DFT results

NbZr$_{4}$CN$_{4}$ in #166, neutral C-on-N antisite defect (next to 6 Zr), 30-atom simulation cell, with respect to the elemental phases by r²SCAN → energy of formation 1.6 eV
strontium lanthanum scandium selenide (Sr$_{3}$La$_{3}$ScSe$_{8}$) in #166, neutral La monovacancy, 30-atom simulation cell, with respect to the elemental phases by PET-OMAD-S (machine-learned potential) → energy of formation 2.8 eV
La-Ru-Zn compound LaRuZn, (10$\bar{1}$0) thin film, thickness t ≈ 12 Å (ordered-cell indices) by N12 → workfunction 2.5 eV
CeGaO3 in Pnma by PBEsol → D(E) averaged from about 0.4 eV below to about 0.4 eV above E$_{F}$ 1.296 states/eV per atom, spin polarization around the Fermi energy 91.34 %, highest spin magnetic moment among all atomic sites 0.912 Bohr magnetons
Mn-Au-In compound MnAu$_{5}$In in #123, substitutional Mg on the In site, 1/4 substitution by r²SCAN → cell parameter a 3.980 angstrom, unit-cell parameter c 8.377 angstrom, doped-site bond distance d$_{avg}$, averaged over the 8 nearest neighbours 2.828 angstrom, relative variation of the volume per atom -0.669 %
Ga2TeSe in Pnma, sheet, 1 layer by rVV10 → electron effective mass m* 0.14 m_e
Ru-Rh-Co compound RuRhCo in #156, neutral Ru-on-Co antisite defect, calculated in a cell of 27 atoms by r²SCAN (remark: doubtful) → net μ$_{spin}$ per cell 16.53 Bohr magnetons
kesterite ZnCu$_{2}$GeS$_{4}$ in #82, substitutional Pt on the Ge site, 1/4 substitution by r2SCAN+D3(BJ) → ΔE$_{sub}$ 1.8 eV